Simulation summary

compound & case & theory & remark & a$_{iso}$(²⁷Al) [MHz] & ²⁷Al anisotropic hyperfine constant b (A∥ = a + 2b) [MHz] \\
\hline
alpha-alumina & $\mathrm{Ga_{Al}}$-$\mathrm{C_{O}}$ pair, charge +1, spin 1/2, about C1 symmetry, nucleus: Al with 5 O at 1.87 to 2.01 Å and 1 C at 1.94 Å, 1.94 Å from the atom with the most spin & PBEsol on HSE06 geometries & this charge is never the stable one; the isotropic part lacks core polarization & -27.3 & 0.82 \\
aluminum nitride & vanadium-for-Al substitution, charge 0, spin 1, about C3v symmetry, nucleus: Al with 4 N at 1.88 to 1.90 Å, 3.12 Å from the atom with the most spin, mean of 3 alike & HSE06 & the isotropic part lacks core polarization & 4.11 & 0.61 \\